Simulation summary

O diffusion along the coincident-site Rh(111)/Al$_{2}$O$_{3}$(0001) heterointerface (Al-terminated α-Al$_{2}$O$_{3}$), surface cell ratio 3:1, misorientation 30°, ε1 = -2.2% and ε2 = -2.2% in Al$_{2}$O$_{3}$ by PBEsol (remark: the same calculation in r2SCAN missed its lab check; an idealized interface; some host atoms leave their sites in the lowest form; the cell's two interfaces act on each other across the thin layer) -> energy of interstitial O above the most favourable O configuration there 0.00 eV
near-interface V_O for SiO$_{2}$ on the polar c-plane faces of 4H-SiC, 2.6 Å from interface 1 on the amorphous SiO$_{2}$ side, Si-face (0001) 4H-SiC/SiO$_{2}$ interface by HSE06 (remark: one site in one model; this method missed its lab check) -> E$_{t}$ − E$_{v}$ (+2/0), 4H-SiC 0.64 eV
a-In-Zn-O (cation ratio In:Zn = 5:1), O atom (bonded to 3 In; 3.20 Å from the defect) at an O vacancy holding two H (charge 0; as two H on metals; the missing O was bonded to 3 In; nearest metals In at 2.0 Å, In at 2.3 Å, In at 2.5 Å, Zn at 2.9 Å and In at 3.4 Å) by LAK on r2SCAN geometries (remark: such values missed their lab check; a learned potential made the glass) -> ¹⁷O QCC (C_Q) 4.51 MHz
reaction Si2H6* → 2 SiH3* on Si-terminated C54-TiSi2(111) precovered with 5.9 I per nm², 1.36 nm² of surface per periodic cell by optB88-vdW//rev-vdW-DF2 (remark: not checked against measurements; the surface itself rearranges; the layer has a lower arrangement that the search missed) -> reaction energy with each species adsorbed separately -0.13 eV
cubic Nb (niobium) (space group Im-3m, no. 229), Ir$_{\mathrm{i}}$ migration by r2SCAN -> q$_{Bader}$(Ir) at the transition state -1.93 e, local magnetic moment on Ir in the transition state 0 μB, defect relaxation volume in the saddle-point configuration 24.8 Å^3, d$_{min}$(Ir-Nb) at the TS 2.39 angstrom
the reactant complex of the gas-phase ligand exchange Rh(CH3)2Cl + Al(CH3)3 → Rh(CH3)3 + Al(CH3)2Cl, singlet by ωB97X-D3(BJ) -> r_Al–Cl (bond formed during the reaction) 2.35 angstrom, Mayer bond order (MBO) of the Al–Cl bond created during the reaction 0.49
corundum (alumina), complex of C incorporated on the O sublattice and C incorporated on the O sublattice (C$_{\mathrm{O}}$–C$_{\mathrm{O}}$), charge 0, spin 1, about C1 symmetry, nucleus: C with 1 C at 1.43 Å and 3 Al at 1.97 to 2.05 Å, part of the defect, 1.43 Å from the atom with the most spin by r2SCAN on HSE06 geometries -> ∫(ρ↑ − ρ↓) dV over the atom's Voronoi cell 0.595 electrons
cubic gallium arsenide, complex of a Ga-on-As antisite and B incorporated on the Ga sublattice (Ga$_{\mathrm{As}}$–B$_{\mathrm{Ga}}$), charge -1, spin 1/2, about Cs symmetry, nucleus: Ga with 3 As at 2.46 to 2.52 Å and 1 Ga at 2.52 Å, 2.52 Å from the atom with the most spin, mean of 2 alike by r2SCAN on HSE06 geometries (remark: the isotropic part lacks core polarization; in a test radical the isotropic part was over 25% off the all-electron value) -> isotropic hyperfine parameter a(⁶⁹Ga) 484 MHz, axial hyperfine coupling constant b of ⁶⁹Ga (with A∥ = a + 2b) 40.9 MHz
amorphous Ga-Zn oxide (Ga:Zn = 1:5), Zn atom (bonded to 4 O; 3.48 Å from the defect) (the higher in coupling of 2 such) at an O vacancy with one H 2.8 Å away (charge -1; as H on metal; the missing O was bonded to 1 Ga and 2 Zn; the metals nearest to the vacant site are Zn at 1.5 Å, Ga at 1.6 Å, Zn at 1.9 Å, Zn at 3.2 Å and Zn at 3.5 Å) by LAK on r2SCAN geometries (remark: such values missed their lab check; a learned potential made the glass; metals trap two of the electrons, and in HSE06 such forms are almost never as stable as charge +1) -> ⁶⁷Zn quadrupolar coupling constant C_Q 21.0 MHz
hydroxylated h-La$_{2}$O$_{3}$(0001) with 10.0 OH nm⁻², surface O atom (bonded to H and 2 La; donating an H bond to S; 0.1 Å below the adsorbate-free surface's top heavy atom; one of 2 alike) beside reacted H2S (split into SH (on La) and H (on O)), surface coverage 0.83 nm⁻² by r2SCAN ΔSCF on r2SCAN+rVV10 geometries (remark: its lab check passed, but had no case like this; one of several forms of this termination; the surface is metastable, as it has a lower form; the substrate's O line converged slowly; other products may be lower) -> O 1s XPS shift due to initial-state effects, measured from the substrate's own peak 0.39 eV
single Ga atom on free-standing monolayer 1H-MoSe$_{2}$ with a V_MoSe3 vacancy complex (one Mo and three neighbouring Se, cut from the upper face) by RPBE on r2SCAN+rVV10 geometries (remark: not checked against measurements; leaving the opening costs more) -> activation energy for penetration of the sheet from its lowest-energy site 0.70 eV
gas-phase dissociation AsMe2(OSiMe3) → AsMe2 + OSiMe3 by PBE0-D3(BJ)//ωB97X-D3(BJ) (remark: not checked against measurements) -> D_0 3.60 eV
scission of the Si-N bond of Si(NH$_{2}$)$_{2}$(OH)-NHSiH$_{3}$ (a Si3N4 model cluster) by OH⁻ in aqueous solution, 4 added explicit waters, c(etchant) = 1 mol/L, along the associative path by PBE0-D3(BJ)/SMD//B3LYP-D4 (remark: this method missed its lab check; the change with temperature is unreliable; ωB97M-V's Si-N barriers are far below those from measured etch rates) -> log10 of the Eyring rate constant per bond (s⁻¹) at 80 °C and 1 M etchant 3.7
interstitial H near the interface of nitrided SiO2 on Si0.75Ge0.25(110) strained to Si, 9.5 Å into the Si0.75Ge0.25 from interface 1, bonded to 2 Si at charge +1, bonded to 1 Si at charge -1 by HSE06 (remark: one site in one model; this method missed its lab check) -> effective correlation energy U for defect charge q = 0 -0.44 eV
bare Al(111), ordered monolayer of C6H6O (R-OH → RO* + ½ H2, R = phenyl), 4.84 molecules per nm², 2 per cell by rev-vdW-DF2 (remark: not checked against measurements; a thicker slab binds a little more weakly) -> reaction energy per molecule relative to the uncoated surface and gas-phase molecules (negative = favorable) -1.44 eV, reaction energy per unit area relative to the uncoated surface and gas-phase molecules (negative = favorable) -7.0 eV/nm²
C$_{2}$H$_{5}$* → CH$_{3}$CH* + H* on Al/Cu-terminated θ-CuAl$_{2}$(101) by rev-vdW-DF2 -> C-H bond length in the transition state (breaking bond) 1.91 angstrom, magnitude of the TS imaginary frequency with the slab atoms held fixed 863 1/cm, net adsorbate charge at the transition state from Bader analysis -1.00 e, E$_{ZPE}$(TS) − E$_{ZPE}$(IS) -0.16 eV
(OH + H)/Ge(100)-(2×1) (one pair on each dimer, every OH on the same side of the row), etch step (*Ge)2(*GeH)Ge(OH) + HF(g) → (*Ge)(*GeH)GeF(OH) + *GeH (HF breaking the Ge-Ge back bond), at the Ge that loses its 2.44 Å bond, starting from O at 1.80 Å and Ge at 2.44, 2.45, 2.52 Å, 1.28 nm² surface cell by r2SCAN+rVV10 -> change Δp in the outward component of the cell's electric dipole moment from the starting surface to the activated complex -0.07 e Å, Hirshfeld (stockholder) charge of the reacting fluorine atom in the activated complex -0.14 e, Hirshfeld (stockholder) charge of the reacting hydrogen atom in the activated complex 0.06 e, shift in the cell's outward dipole moment in the adsorbed-product state, referenced to the surface before the step -0.23 e Å
Rh (space group Fm-3m), cleavage through a sheet of Mn on Rh sites in the (111) plane, 4.0 Mn per nm² or 1 per 4 primitive cells of the plane, neutral cell, cut between atomic planes 2.19 Å apart, with Mn on the relaxed surface after cleaving by r2SCAN (remark: r2SCAN probably overstates the clean faces' magnetism) -> partial charge on manganese from Bader analysis 0.85 e, minimum Mn-Rh distance 2.69 angstrom, z(Mn) − z(topmost host atom) 0.13 angstrom, atomic magnetic moment of manganese 3.95 μB
amorphous InGaZnO4 of low density (5.24 g/cm³), O atom (neighbours Zn at 1.91 Å (which has 3 O), Ga at 1.91 Å (3 O), Zn at 1.92 Å (4 O), Zn at 2.11 Å (4 O); 2.74 Å from the defect) at an O vacancy (charge 0; the missing O was bonded to 1 In, 1 Ga and 1 Zn; nearest metals In at 1.4 Å, Ga at 1.4 Å, Zn at 2.6 Å, Zn at 3.4 Å and Zn at 3.5 Å), 1 eV broadening, energy scale calibrated to ZnO's measured peak by r2SCAN with a full core hole (remark: not checked against measurements; a learned potential made the glass) -> O K-edge absorption cross section at the 1st of 4 peaks 1.04 Mb, σ$_{peak}$ (O K-edge, 2nd of 4 peaks) 0.92 Mb, σ$_{abs}$ at the 3rd of 4 O K-edge peaks 0.55 Mb, peak absorption cross section σ$_{peak}$ at the oxygen K edge (4th peak out of 4) 0.43 Mb
an O vacancy near the interface of amorphous Al2O3 on ZnO(11-20), 1.7 Å into the amorphous Al2O3 from interface 1, total charge 0, reaction: the O vacancy + H2 → 2 H on its cations by r2SCAN+rVV10 (remark: one path at one site in one model; the products have a lower arrangement; not checked against measurements) -> E$_{FS}$ − E(site⁰) − E(H$_{2}$, gas) -0.30 eV
wurtzite aluminum nitride (space group P6$_{3}$mc, no. 186), complex of a H interstitial defect and Li incorporated on the Al sublattice (H$_{\mathrm{i}}$–Li$_{\mathrm{Al}}$), charge -1, C3v symmetry, local vibrational mode: the highest of 2, mainly a stretch of N-H by r2SCAN -> H→D isotope shift of the defect's harmonic vibrational frequency -975.1 1/cm, ratio of harmonic wavenumbers before and after replacing the H atom in the defect with deuterium 1.375, isotopic shift in harmonic frequency on replacing ¹⁴N with ¹⁵N at a site 1.01 Å from the defect's H -6.7 1/cm
reaction PtCl₂(CO)₂* → PtCl(CO)₂* + Cl* on Si-terminated PtSi(011) (axes b < a < c) precovered with 5.7 I per nm², slab area 1.58 × 10⁻¹⁴ cm² per cell by harmonic transition-state theory on RPBE//rev-vdW-DF2 (remark: the barrier may be far too high, as the top wasn't joined to the reactant; any barrier to entering the layer is left out; no saddle, as the path falls straight to the products; may be too fast, as any rise to the separated fragments isn't counted) -> log10(s$_{r}$) at 300 °C, with s$_{r}$ the reactive sticking coefficient without blocking by the layer -23.9
an extra Ir atom in amorphous MgSiO3, charge 0, mean over cells' lowest sites by r2SCAN (remark: not checked against measurements; a learned potential made the glass; the glass settled further in some cells) -> solution energy referenced to bulk Ir 3.92 eV, solution energy with a gas-phase Ir atom as reference -3.18 eV
4H-silicon carbide, complex of a C vacancy defect and P incorporated on the Si sublattice (Vac$_{\mathrm{C}}$–P$_{\mathrm{Si}}$), Si on h and C on k, m = 0 μB at charge +3, m = 1 μB at charge +2, q = +2 in a metastable configuration by DD-r2SCAN (remark: the pair isn't bound at some charges; such values missed their lab check) -> vertical transition energy for radiative electron capture, initial charge state +3 2.24 eV, Franck-Condon photoionization energy for electron release from charge +2 3.28 eV, vertical emission energy for radiative hole capture at charge state +2 0.22 eV, Franck-Condon photoionization energy for hole release from charge +3 1.26 eV